Computed values

BrHYb (P4/nmm)
functional: PBEsol
incompressibility: 23 GPa

ordered Na1.5Li0.5MnBr2Cl2 (Pm)
functional: MACE-MPA-0 (machine-learned potential)
incompressibility: 18 GPa